DFT results

Task: estimate the r2SCAN meta-GGA result for Yb2HfO4(121) surface in Pbam, #55 (remark: may be polar).
Answer: surface energy 1.5 J m⁻²

Task: estimate the HSE06+D3 result for RbLiHgTe2 in Pnma, #62.
Answer: magnetic moment 0.0 μB per atom